HSE06+BSE run on LaFeO₃ in P4mm (remark: doubtful) finished: binding energy of the lowest direct exciton = 0.473 eV, energy of the lowest bright exciton = 3.311 eV, onset of strong absorption (10 per μm) = 3.244 eV, reflectance at 589 nm = 17.51 %, refractive index at 589 nm = 2.439
DFT (r2SCAN) run on CaMgAl4 in F-43m finished: density of states within about 0.2 eV of the Fermi level = 0.392 states/eV per atom, shear modulus (Hill average) = 28.70 GPa, Young's modulus (Hill average) = 74.87 GPa, elastic constant C11 = 108.5 GPa, elastic constant C12 = 41.41 GPa, elastic constant C44 = 25.84 GPa
DFT (r2SCAN) run on CoNi₈ in I4/mmm finished: density of states within about 0.2 eV of the Fermi level = 1.034 states/eV per atom, spin polarisation near the Fermi level = -72.63 %, largest spin moment on one atom = 2.005 μB
hybrid DFT (HSE06) run on K₂S₅ in C2/m finished: computed band gap = 2.12 eV
N12 run on ZrMoWN₃ in Imm2, lattice parameters set to ZrMoCrN₃ values finished: density of states within about 0.2 eV of the Fermi level = 0.490 states/eV per atom
hybrid DFT (HSE06) run on Pd₈Al in I4/mmm (remark: doubtful: it includes the strain energy of another functional's geometry) finished: formation energy = -0.39 eV/atom
MACE-MPA-0 (machine-learned potential) run on MgAl2Se4 in I-4 finished: volume = 26.1 Å³/atom
PBEsol+D4+SOC run on Sb₃S₄ in P6₃/m (remark: doubtful: it includes the strain energy of another functional's geometry) finished: formation energy = -0.16 eV/atom
MACE-MPA-0+D3(BJ) (machine-learned potential) run on Na₂H₄AlO₄Cl in P4/nmm finished: formation energy = -1.88 eV/atom
PET-OMat-S (machine-learned potential) run on Zr₂RuSi₂ in Immm finished: bulk modulus = 166 GPa
DFT (PBEsol) run on Hf₃Mn₅Zn₂ in Amm2 (remark: doubtful) finished: density of states within about 0.2 eV of the Fermi level = 1.008 states/eV per atom, spin polarisation near the Fermi level = 41.65 %, largest spin moment on one atom = 2.038 μB
DFT (PBEsol) run on In₂Al₄N₃Sb₃ in P3m1 finished: density of states within about 0.4 eV of the Fermi level = 0.353 states/eV per atom
hybrid DFT (HSE06) run on LiLa₂NbO₆ in R3 finished: formation energy = -3.21 eV/atom
DFT (PBEsol) run on TaCo₂Al₅ in I4/mmm, pressurized to 1.5 GPa finished: density of states within about 0.2 eV of the Fermi level = 0.207 states/eV per atom
SevenNet-l3i5 (machine-learned potential) run on Mn₄GaSn in Cmmm (remark: doubtful: it relaxed to a cell whose proportions differ from the given one's by over 8%; without LO-TO splitting) finished: highest zone-center phonon frequency = 238 cm-1
DFT (PBEsol) run on RuAgF6 in R-3, -2.4% uniaxial strain along [0001] finished: volume = 14.7 Å³/atom